Calculated properties

According to harmonic transition-state theory on RPBE//rev-vdW-DF2, Ru(CH<sub>3</sub>C(O)CHC(CH<sub>2</sub>)O)(acac) dissociation to Ru(acac) + CH<sub>3</sub>C(O)CHC(CH<sub>2</sub>)O (all species adsorbed on Ru(0001)) (acac: acetylacetonate) (remark: the barrier may be too low, as DFT didn't follow the whole path; DFT didn't follow the whole path; an earlier saddle may be higher) has a log10 of the forward rate constant in s⁻¹ (200 °C) of 2.6, a log10 of the forward rate constant in s⁻¹ (300 °C) of 4.5, a log10 of the forward rate constant in s⁻¹ (400 °C) of 5.8 and a log10 of the backward rate constant in s⁻¹ (300 °C, per site at unit coverages) of -5.0.
According to harmonic transition-state theory on rev-vdW-DF2, the reaction Al(CH3CH(CH2)CH3)2(CH2CHCH2)* → Al(CH3CH(CH2)CH3)(CH2CHCH2)* + CH3CH(CH2)CH3* on Al/Rh-terminated RhAl(110) (remark: this method missed its lab check on barriers; a bond is so stretched that an adsorbate may be little more than its pieces; no saddle was found on the path) has a log10 of the forward rate constant in s⁻¹ (200 °C) of 11.1, a log10 of the forward rate constant in s⁻¹ (300 °C) of 11.6 and a log10 of the forward rate constant in s⁻¹ (400 °C) of 11.9.
At the harmonic transition-state theory on RPBE//rev-vdW-DF2 level, H loss from CHNH* to give CNH* and H* on the Si-terminated (10-11) facet of hexagonal-phase MoSi<sub>2</sub> shows a log10 of the forward rate constant in s⁻¹ (200 °C) of 0.6, a log10 of the forward rate constant in s⁻¹ (300 °C) of 2.9, a log10 of the forward rate constant in s⁻¹ (400 °C) of 4.5 and a log10 of the backward rate constant in s⁻¹ (300 °C, per site at unit coverages) of 6.5.
At the harmonic transition-state theory on optB88-vdW//rev-vdW-DF2 level, AlH<sub>2</sub>I* → AlH<sub>2</sub>* + I* on the Al-terminated Al<sub>3</sub>Ti(110) surface (remark: the same calculation in rev-vdW-DF2 missed its lab check on barriers) shows a log10 of the forward rate constant in s⁻¹ (200 °C) of 10.8, a log10 of the forward rate constant in s⁻¹ (300 °C) of 11.1, a log10 of the forward rate constant in s⁻¹ (400 °C) of 11.4, a log10 of the backward rate constant in s⁻¹ (300 °C, per site at unit coverages) of 11.9 and a log10 of the reaction probability per collision from the gas (300 °C) of 0.0.
At the harmonic transition-state theory on optB88-vdW//rev-vdW-DF2 level, the reaction of adsorbed Ti(CH<sub>3</sub>)Cl<sub>3</sub> with adsorbed AlI<sub>2</sub> to give adsorbed Ti(CH<sub>3</sub>)Cl<sub>2</sub> and adsorbed AlClI<sub>2</sub> on Al-terminated γ-TiAl(110) (remark: the same calculation in rev-vdW-DF2 missed its lab check on barriers) shows a log10 of the forward rate constant in s⁻¹ (200 °C, per site at unit coverages) of 8.5, a log10 of the forward rate constant in s⁻¹ (300 °C, per site at unit coverages) of 9.3, a log10 of the forward rate constant in s⁻¹ (400 °C, per site at unit coverages) of 9.9 and a log10 of the backward rate constant in s⁻¹ (300 °C, per site at unit coverages) of 12.1.
According to harmonic transition-state theory on rev-vdW-DF2, loss of one H from BH<sub>2</sub>OC(CH<sub>3</sub>)(CHC(CH<sub>3</sub>)(O))* to form BHOC(CH<sub>3</sub>)(CHC(CH<sub>3</sub>)(O))* and H* on rhodium (211) (remark: this method missed its lab check on barriers) has a log10 of the forward rate constant in s⁻¹ (200 °C) of 10.4, a log10 of the forward rate constant in s⁻¹ (300 °C) of 10.9, a log10 of the forward rate constant in s⁻¹ (400 °C) of 11.2 and a log10 of the reaction probability per collision from the gas (300 °C) of 0.0.
According to harmonic transition-state theory on RPBE//rev-vdW-DF2, the reaction CH3CH(CH3)CH3* → CH3C(CH3)CH3* + H* on N-terminated ε-TaN(10-11) has a log10 of the forward rate constant in s⁻¹ (200 °C) of 4.0, a log10 of the forward rate constant in s⁻¹ (300 °C) of 5.5, a log10 of the forward rate constant in s⁻¹ (400 °C) of 6.5, a log10 of the backward rate constant in s⁻¹ (300 °C, per site at unit coverages) of 5.4 and a log10 of the reaction probability per collision from the gas (300 °C) of -11.2.
According to harmonic transition-state theory on rev-vdW-DF2, the breakdown of surface-bound Al(C<sub>2</sub>H<sub>5</sub>)<sub>3</sub> to adsorbed Al(C<sub>2</sub>H<sub>5</sub>)<sub>2</sub> and C<sub>2</sub>H<sub>5</sub> fragments on Al-terminated θ-CuAl<sub>2</sub>(001) already covered by 1.1 × 10¹⁴ acac ligands/cm² (1.83 nm² cell, acac: acetylacetonate) (remark: this method missed its lab check on clean surfaces' barriers; the surface itself rearranges; it may split as it lands; may be too fast, as any rise to the separated fragments isn't counted) has a log10 of the forward rate constant in s⁻¹ (200 °C) of 9.9, a log10 of the forward rate constant in s⁻¹ (300 °C) of 10.5 and a log10 of the forward rate constant in s⁻¹ (400 °C) of 10.9.
According to harmonic transition-state theory on r2SCAN+rVV10//rev-vdW-DF2, the reaction SiHCl3* → SiCl3* + H* on Si-terminated tetragonal WSi2(112) (remark: the same calculation in rev-vdW-DF2 missed its lab check on barriers) has a log10 of the forward rate constant in s⁻¹ (200 °C) of 7.0, a log10 of the forward rate constant in s⁻¹ (300 °C) of 7.8, a log10 of the forward rate constant in s⁻¹ (400 °C) of 8.5, a log10 of the backward rate constant in s⁻¹ (300 °C, per site at unit coverages) of -4.6 and a log10 of the reaction probability per collision from the gas (300 °C) of -4.8.
At the harmonic transition-state theory on optB88-vdW//rev-vdW-DF2 level, Hf(NH<sub>2</sub>)Cl* → Hf(NH)Cl* + H* on Hf/N-terminated HfN(100) (remark: the same calculation in rev-vdW-DF2 missed its lab check on barriers; the program warned about an electronic state; the barrier may be too low, as DFT didn't follow the whole path) shows a log10 of the forward rate constant in s⁻¹ (200 °C) of 5.5, a log10 of the forward rate constant in s⁻¹ (300 °C) of 6.8, a log10 of the forward rate constant in s⁻¹ (400 °C) of 7.8 and a log10 of the backward rate constant in s⁻¹ (300 °C, per site at unit coverages) of 1.4.
At the harmonic transition-state theory on r2SCAN+rVV10//rev-vdW-DF2 level, COOH(ads) → COH(ads) + O(ads) on the Ir(211) surface (remark: the same calculation in rev-vdW-DF2 missed its lab check on barriers) shows a log10 of the forward rate constant in s⁻¹ (200 °C) of -2.2, a log10 of the forward rate constant in s⁻¹ (300 °C) of 0.4, a log10 of the forward rate constant in s⁻¹ (400 °C) of 2.2 and a log10 of the backward rate constant in s⁻¹ (300 °C, per site at unit coverages) of -1.7.
At the harmonic transition-state theory on r2SCAN+rVV10//rev-vdW-DF2 level, the reaction Mo(Cp)* + H* → Mo* + CpH* on Mo(111) (remark: the same calculation in rev-vdW-DF2 missed its lab check on barriers; only an estimate, as no saddle converged) shows a log10 of the forward rate constant in s⁻¹ (200 °C, per site at unit coverages) of -11.2, a log10 of the forward rate constant in s⁻¹ (300 °C, per site at unit coverages) of -7.1, a log10 of the forward rate constant in s⁻¹ (400 °C, per site at unit coverages) of -4.2 and a log10 of the backward rate constant in s⁻¹ (300 °C, per site at unit coverages) of 5.7.